harmonic transition-state theory on rev-vdW-DF2 run on dissociation of adsorbed Mo(NH2)I into adsorbed Mo(NH2) and I on Mo/N-terminated β-Mo2N(001) (remark: this method missed its lab check on barriers; the program warned about an electronic state) finished: log10 of the forward rate constant in s⁻¹ (200 °C) = 9.6, log10 of the forward rate constant in s⁻¹ (300 °C) = 10.1, log10 of the forward rate constant in s⁻¹ (400 °C) = 10.4
HSE06 on r2SCAN geometries run on non-crystalline In–Ga–Zn oxide with [In]:[Ga]:[Zn] = 3:2:1, Zn atom (neighbours O at 1.87, 1.91 and 2.06 Å; nearest metal Ga at 2.66 Å; 1.68 Å from the defect) at an O vacancy holding one H (charge 0; as H on metal; the missing O was bonded to 1 Ga and 3 Zn; nearest metals Zn at 1.7 Å, Ga at 1.8 Å, Zn at 2.0 Å, In at 3.2 Å and Ga at 3.5 Å) (remark: not checked against measurements; a learned potential made the glass; the isotropic part lacks core polarization; this form is never the stable one in HSE06) finished: isotropic ⁶⁷Zn hyperfine coupling = 153 MHz, principal ⁶⁷Zn hyperfine value (smallest in size) = 140 MHz, principal ⁶⁷Zn hyperfine value (middle in size) = 145 MHz, principal ⁶⁷Zn hyperfine value (largest in size) = 174 MHz
transition-state theory on CCSD(T)//PBE0-D3(BJ) run on the gas-phase reaction SiH3(NiPr2) → SiH4 + iPrN=CMe2 (remark: not checked against measurements) finished: log10 of the high-pressure rate constant in s⁻¹ (200 °C) = -20.2, log10 of the high-pressure rate constant in s⁻¹ (300 °C) = -14.4, log10 of the high-pressure rate constant in s⁻¹ (400 °C) = -10.3
r2SCAN+rVV10 run on free-standing (100) film of 7 cation layers cut from body-centred tetragonal (P42/mnm) AlN, indexed on a 5.3 × 5.3 × 3.1 Å cell, bare (remark: not checked against measurements) finished: mean cation Bader charge in cation layer 1 (counted from the surface, mean of both faces) = 2.39 e, mean cation Bader charge in cation layer 2 (counted from the surface, mean of both faces) = 2.42 e, mean cation Bader charge in cation layer 3 (counted from the surface, mean of both faces) = 2.42 e, mean cation Bader charge in cation layer 4 (counted from the surface, mean of both faces) = 2.42 e
r2SCAN+rVV10//rev-vdW-DF2 run on the reaction HfBr* → Hf* + Br* on Si-terminated HfSi(210) (axes b < c < a) (remark: the same calculation in rev-vdW-DF2 missed its lab check; the top lies below the separated reactants or products) finished: activation barrier from the adsorbed reactant = 1.14 eV
CCSD(T)//ωB97X-D3(BJ) run on ligand-exchange pathway from Al(CH3)3 + Si2H6 to AlH(CH3)2 + CH3SiH2SiH3 in the gas phase (remark: not checked against measurements) finished: activation enthalpy at 298 K (from separated reactants, singlet path) = 90.5 kJ/mol
rev-vdW-DF2 run on CH adsorbed on Ru(0001) precovered with 5.9 I per nm², 1.02 nm² cell (remark: this method missed its lab check on clean surfaces) finished: formation energy (against CH4(g) and H2(g)) = 0.93 eV, change in adsorption energy from the clean surface (positive if weaker) = 0.50 eV
transition-state theory on rev-vdW-DF2//r2SCAN+rVV10 run on H-capped silicon (100)-(2×1) surface, one H on each atom of the dimers, reaction RuCp2 → Ru(C5H5)* + C5H5* (with further changes of bonds, opening one of the surface's Si-Si bonds; RuCp2 = bis(cyclopentadienyl)ruthenium), 1.18 nm² cell, gas at 10 Pa (remark: this method missed its lab check on sticking probabilities; a higher saddle may lie on the way; other bonds change too; the product can fall back, so it assumes a further step that takes 1 s; the saddle covers only part of the step; with estimated vibrations) finished: log10 of the net rate per site in s⁻¹, ignoring competing reactions (150 °C) = -30.1, log10 of the net rate per site in s⁻¹, ignoring competing reactions (250 °C) = -26.8, log10 of the net rate per site in s⁻¹, ignoring competing reactions (350 °C) = -24.5, log10 of the net rate per site in s⁻¹, ignoring competing reactions (450 °C) = -22.8
r2SCAN+rVV10 run on pristine GaAs(110) after adsorption of 8.9 HF/nm², reaction HF(g) → HF(surface, split or whole), 1.35 nm² cell (remark: this method missed its lab check on metals) finished: mean reaction energy (from zero up to this coverage) = -0.83 eV, mean reaction energy (from 6.7 per nm² up to this coverage) = -0.57 eV
ωB97M-V//ωB97X-D3(BJ) run on the gas-phase ion-pair formation e⁻ + V(SiH3)3 → V(SiH3)2⁺ (rearranged) + SiH3⁻ + e⁻ (remark: not checked against measurements) finished: thermochemical threshold energy at 0 K = 5.98 eV
r2SCAN+rVV10//rev-vdW-DF2 run on the reaction MoCl4(g) + 4 BH3(g) → Mo(s) + 4 BH2Cl(g) + 2 H2(g) (remark: this method missed its lab check, putting depositions too far uphill) finished: electronic reaction energy = -2.94 eV, reaction free energy with each gas at 1 bar (200 °C) = -3.49 eV, reaction free energy with each gas at 1 bar (300 °C) = -3.59 eV, reaction free energy with each gas at 1 bar (400 °C) = -3.69 eV
PBE0-D3(BJ)/SMD//B3LYP-D4 run on aqueous cleavage of the Si-O bond of Si(CH3)3-OSi(OH)3 (a cluster model of a silylated oxide or low-k film) by HF, 3 further explicit waters, etchant at 1 mol/L, associative path (remark: this method missed its lab check) finished: Gibbs energy of the reactant complex relative to the separated reactants (25 °C) = 17.1 kJ/mol, Gibbs energy of the intermediate relative to the separated reactants (adduct, 25 °C) = 119.3 kJ/mol, Gibbs energy of the product complex relative to the separated reactants (25 °C) = 15.4 kJ/mol